Simulation summary

formula & case & theory & remark & distance between Ir and the closest atom [angstrom] \\
\hline
interstitially incorporated Ir in amorphous Na$_{2}$Si$_{2}$O$_{5}$ & net charge +1, mean of per-cell minimum-energy sites & DFT (r2SCAN) & this method missed its lab check; a learned potential made the glass & 2.04 \\